We ran r2SCAN meta-GGA on monoclinic Ni3PtSi4 [P21/m] and found that its density of states at the Fermi level with spin-orbit coupling is 0.27 per eV per atom and its atomisation energy per atom including spin-orbit effects is 5.20 eV/atom.

We ran r2SCAN meta-GGA on tetragonal TaNi7As2 [I4/mmm] and found that its electronic density of states at the Fermi level N(EF) is 0.54 per eV per atom.

We ran r2SCAN meta-GGA on hexagonal CrCo7 [P-6m2] and found that its mean atoms-in-molecules (AIM) basin volume for Cr is 9.8 Å3 and its mean atoms-in-molecules (AIM) basin volume for Co is 11.0 Å3.

When MgMnGe2O6 [C2/c] is calculated with r2SCAN+U shifted to the HSE06 gap, the refractive index extrapolated to infinite wavelength is 1.81, the high-frequency dielectric constant is 3.27, the real refractive index (589 nm) is 1.84, the long-wavelength refractive-index anisotropy is 0.026, the Δn at 589 nm is 0.027 and the V-number is 38.

When rhombohedral LiNpNSe [R-3m] is calculated with r2SCAN meta-GGA, the me* is 3.50 mₑ.

When SnB2O3F2 [P31m] is calculated with r2SCAN meta-GGA, the number of electrons in occupied 5s states per Sn atom is 1.8, the centre of gravity of the occupied Sn 5s states with respect to the top of the valence band is -3.03 eV, the number of electrons in occupied 5p states per Sn atom is 0.9, the centre of gravity of the occupied Sn 5p states with respect to the top of the valence band is -3.37 eV, the number of electrons in occupied 2p states per B atom is 1.0 and the centre of gravity of the occupied B 2p states with respect to the top of the valence band is -6.64 eV.

We ran r2SCAN meta-GGA on tetragonal Gd2Ge2O7 [P41212] and found that its net magnetization is 0.00 μ_B/atom.

When rhombohedral MgSO3·6H2O [R3] is calculated with HSE06 hybrid DFT, the computed energy gap is 6.58 eV.

We ran HSE06 hybrid DFT on monoclinic Y2NiFeO6 [P21/c] and found that its largest absolute integrated magnetization in any Fe atomic sphere is 3.78 Bohr magnetons and its largest absolute integrated magnetization in any Ni atomic sphere is 1.44 Bohr magnetons.

When Hf6MnGa2 [P-62m] is calculated with r2SCAN meta-GGA, the shear modulus is 58.2 GPa, the Young modulus is 148 GPa, the transverse contraction ratio is 0.28, the density is 12 g/cm3, the bulk modulus −V(∂P/∂V) is 110 GPa and the universal anisotropic index is 1.1.

We ran r2SCAN meta-GGA on monoclinic Ag3IF3 [C2/m] and found that its electronic density of states at the Fermi level N(EF) is 0.70 per eV per atom.

When Rb3TlU2Te6 [C2/m] is calculated with r2SCAN+rVV10, the mean atoms-in-molecules (AIM) basin volume for Rb is 30.4 Å3, the mean atoms-in-molecules (AIM) basin volume for Tl is 33.0 Å3, the mean atoms-in-molecules (AIM) basin volume for U is 23.6 Å3 and the mean atoms-in-molecules (AIM) basin volume for Te is 50.0 Å3.